First-principles data

Calculations on Ni₃Ge [I4/mmm, No. 139] with rev-vdW-DF2 yield a theoretical band gap E_g of 0.0 eV.
With r2SCAN, we obtain for C substituting for B (3-fold site) in YNiB4 [I4/mmm] (1 in 16) a lattice constant a of 7.519 angstrom, a length of lattice vector c of 8.412 angstrom, an average distance from the dopant site to its 3 nearest neighbors of 1.639 angstrom and a change in average atomic volume of -0.921 %.
With LDA, we obtain for the (101) surface of Al4Si [I4/m] (13.5 Å film) (remark: doubtful: it includes the strain energy of another functional's geometry) a surface energy γ of 1.1 J/m².
With HSEsol, we obtain for Zn substituting for In in Sc2InAlC [P4/mmm] (25% Zn) a density of electronic states g(E) within roughly 0.4 eV on either side of the Fermi level of 0.233 states/eV per atom.
Calculations on Sc₆Pd₄CuAg [I4/mmm, No. 139] with PBEsol yield a heat of formation of -0.7 eV atom⁻¹.
With LDA, we obtain for an As-for-P substitution (10-fold site) in Cs₃RbCu₂P₂ [Pm, No. 6] (1 in 8) a theoretical largest gap near E_F of 0.786 eV and a theoretical HOMO-LUMO gap of 0.786 eV.
With PBEsol+DMFT, we obtain for Heusler MnCo2Si [Fm-3m] a largest long-lived d-shell local moment in the paramagnetic state of 3.275 Bohr magnetons and a largest unscreened (instantaneous) d-shell local moment of 3.480 Bohr magnetons.
Calculations on Ca₂Pt₄Zn₃Ga [P-4m2, No. 115] with HSE06 yield a density of electronic states g(E) within roughly 0.4 eV on either side of the Fermi level of 0.268 states/eV per atom.
Calculations on the (010) Ca₂HfPbO₆ surface [P2₁/c, No. 14] (11.6 Å film) with r2SCAN yield a surface energy γ of 1.3 J/m².
Calculations on a Pd-for-Pt substitution in YPt₂Ge [P6₃/mmc, No. 194] (1 in 16) with r2SCAN-L yield a density of electronic states g(E) within roughly 0.4 eV on either side of the Fermi level of 0.403 states/eV per atom.
Calculations on Al5P2Sb3 [Imm2] with r2SCAN yield a theoretical band gap E_g of 1.0 eV.
With HSE06, we obtain for the (0001) NbW₂ surface [P-3m1, No. 164] (11.0 Å film) (remark: doubtful: it includes the strain energy of another functional's geometry) a surface energy γ of 3.4 J/m².
Calculations on Rb2TaSBr5 [I4mm] with PET-MAD-S 1.6 (machine-learned potential) yield a V/N of 32 Å^3/atom.
Calculations on a Mo-for-Ga substitution in L12 Fe₃Ga (1 in 8) with AM05 (remark: doubtful: it includes the strain energy of another functional's geometry) yield a substitution energy of 1.4 eV.
Calculations on a Cl-for-S substitution (site 2 of 6) in ScAs₃S₆ [P2₁/m, No. 11] (1 in 24) with rev-vdW-DF2 yield a theoretical largest gap near E_F of 0.507 eV and a theoretical HOMO-LUMO gap of 0.000 eV.
Calculations on a neutral F interstitial in SrPtWO6 [P312] (27-atom cell, from the pure elements) with r2SCAN+D3(BJ)-ATM yield an E_f of -0.9 eV.
Calculations on a Ni-for-Si substitution in ScPd₅Si [P4/mmm, No. 123] (1 in 4) with PBEsol yield a substitution energy of 3.9 eV.
With HSE06, we obtain for the (001) La₄Zn₂O surface [I4/mmm, No. 139] (7.3 Å film) a density of electronic states g(E) within roughly 0.2 eV on either side of the Fermi level of 0.741 states/eV per atom.
Calculations on EuFeO₃ [Pnma, No. 62] with HISS (remark: not the ground state) yield a maximum local spin moment of 5.969 Bohr magnetons.
With rev-vdW-DF2, we obtain for a Sb-for-Se substitution (site 1 of 3) in TaW₃S₂Se₆ [P-6m2, No. 187] (1 in 18) a density of electronic states g(E) within roughly 0.4 eV on either side of the Fermi level of 0.218 states/eV per atom.
With mBEEF, we obtain for RbLiZnO2 [I-4m2] (remark: doubtful: it includes the strain energy of another functional's geometry) a heat of formation of -1.7 eV atom⁻¹.
Calculations on In substituting for Al in TiCu2Al [Fm-3m] (1 in 8) with r2SCAN yield a substitution energy of 0.7 eV.
With PBEsol+SOC, we obtain for Re substituting for Mg in rock-salt MgSe [Fm-3m] (1 in 16) (remark: doubtful) a net spin magnetisation per cell of 0.460 Bohr magnetons, a maximum local spin moment of 0.335 Bohr magnetons and a magnitude of the largest atomic orbital magnetic moment of 0.436 Bohr magnetons.
With MS-B86bl, we obtain for a Cd-for-Al substitution (site 2 of 2) in Sc₉Al₃N₂ [P-3m1, No. 164] (1 in 6) a density of electronic states g(E) within roughly 0.4 eV on either side of the Fermi level of 0.738 states/eV per atom.